Computed values

- Nb2PS10 (space group P21212), Br on S's site, site 4c at 0.19 0.72 0.07: HSE06 (remark: further charges may be stable) charge-state transition level (1+/1-) referenced to the VBM 0.74 eV, charge-state transition level (1+/1-) under the CBM 1.62 eV
- zinc-blende GaAs (space group F-43m), C on As's site next to In on Ga's site: r2SCAN lowest obtained energy ΔE_min at 4.7 Å defect spacing and charge -1, measured from the closest-pair configuration 0.14 eV
- CrMoO4F (space group P4/nmm, tetragonal), (001)-oriented surface, top layer CrO4F, then 2 Mo, from the bulk band edges: r2SCAN+U electron affinity 4.53 eV
- Ca2VO4Cl (space group Pbcm), La on Ca's site, site 4d at 0.36 0.53 0.25, in the growth that favours it most: r2SCAN with HSE06 band edges (remark: further charges may be stable) E_form (EF at midgap) -0.78 eV